Simulation summary

formula  space group  method  formation energy per atom [eV atom⁻¹]
Ga3PtBa2  Pmm2, No. 25  DFT-r2SCAN  -0.68
Pu2ScLiS4  P2/m, No. 10  DFT-r2SCAN  -2.06